AgCdAlS3 (Cm) by PBEsol => electron effective mass m* 0.17 mₑ
FeRuScZr (F-43m), biaxially strained by -1.5% in the (001) plane by HSE06 => lowest zone-centre optic mode frequency (negative when imaginary) 204.4 cm^-1